InGaZnO4 (amorphous, quench rate = 3 K/ps), Zn atom (bonded to 4 O at 1.93 to 2.11 Å), melt-quench model no. 1, without defects by HSE06 on r2SCAN geometries (remark: such values missed their lab check; a learned potential made the glass) -> C_Q (e²qQ/h) of ⁶⁷Zn 31.5 MHz